{"compound": "HgF2", "space_group": "Pnma", "system": "+3% uniaxial strain along [100]", "method": "DFT-HSE06", "remark": "without LO-TO splitting", "highest-frequency Γ mode without LO–TO splitting [cm⁻¹]": 375}
{"compound": "Al3Hf2Ir", "space_group": "R-3m", "method": "DFT-r2SCAN", "volume per atom [Å^3/atom]": 16.6}